Simulation summary

scattering in proportion to the density of states in r2SCAN with spin-orbit coupling predicts that cubic Ca$_2$Ge (temperature: 900, doping: 20) has a Seebeck coefficient with 10²⁰ electrons per cm³ at 900 K, with scattering in proportion to the density of states of -190 μV/K and a Seebeck coefficient with 10²⁰ holes per cm³ at 900 K, with scattering in proportion to the density of states of 488 μV/K.
r²SCAN predicts that silver tin fluoride (AgSnF$_8$) (P2/c) has a formation energy of -1.7 eV per atom.
PBE force theorem, mean field gives MnFePt$_2$ intermetallic (Pmmm) (transition: Néel) a mean-field Néel temperature by the force theorem of 1155 K.
r²SCAN predicts that BiAsTeS$_2$ (P2$_1$/c) has a density of 5.52 g/cm³, an energy above competing phases of 50 meV/atom and a cohesive energy of 2.87 eV/atom.